Compound, Space group, Case, Functional, Remark, Result
α-cristobalite SiO2(101) with 4.9 single silanols per nm², -, "gain peak (mostly the O-H stretch of OH bonded to Si) in the infrared difference spectrum (after less before, reacting groups only, field normal to the surface, 20 cm-1 line width) of the step O-HfCl3* + N2H4 → O-HfCl2(NHNH2)* + HCl (earlier: HfCl4 binds at O-H and loses Cl as HCl), 1.6 nm² cell", r²SCAN+rVV10, such values missed their lab check in r2SCAN+rVV10; the product may have lower forms, harmonic vibrational frequency 3826 cm⁻¹
diamond cubic Si, -, "C–F complex (C(Si)–F(i)), charge -1, Cs but nearly C2v symmetry, local vibrational mode: the 2nd highest of 3", HSE06 at r²SCAN's lattice, -, harmonic wavenumber for a supercell of 64 lattice sites with single-k-point sampling 651 cm⁻¹
β-Si3N4(0001) with 6.0 NH2/nm² and 6.0 NH/nm², -, "band of the bend of NH bonded to two Si (the lower in wavenumber of 2 such; 2 modes per cell) at the reacting site before the step N-H* + MoCl5 → N-MoCl4* + HCl, 1.5 nm² cell", GGA-PBEsol, such values missed their lab check in r2SCAN+rVV10, harmonic freq. (intensity-weighted avg.) 830 cm⁻¹
"hydroxylated monoclinic HfO2(-111), with 2.3 terminal OH and 2.3 bridging OH per nm²", -, "band of the C-H stretch of CH bonded to two C (5 modes per cell) at the reacting site after the step OH* + aniline → NHPh* + H2O, 1.3 nm² cell", r²SCAN+rVV10, such values missed their lab check in r2SCAN+rVV10; the product may have lower forms, harmonic freq. (intensity-weighted avg.) 3151 cm⁻¹; band position with Morse anharmonic correction 3024 cm⁻¹; harmonic wavenumber with deuterium substituted for hydrogen 2327 cm⁻¹
"Ge(100)-(2×1) with 0.5 ML OH and 0.5 ML H (one of each on every dimer, OH all on one side of the row)", -, "loss peak (mostly the O-H stretch of OH bonded to Ge) in the infrared difference spectrum (after less before, reacting groups only, field normal to the surface, 20 cm-1 line width) of the step O-H* + Hf(NEtMe)4 → O-Hf(NEtMe)3* + HNEtMe, 1.3 nm² cell", r²SCAN+rVV10, the product may have lower forms, harmonic vibrational frequency 3760 cm⁻¹
4H-SiC, "P63mc, hexagonal", "N–N complex (N(i)–N(i)), 4H polytype, charge -2, Cs symmetry, local vibrational mode: the highest of 6 found about its light atoms", RPBE at r²SCAN's lattice, further local modes may be missing, harmonic frequency 1223 cm⁻¹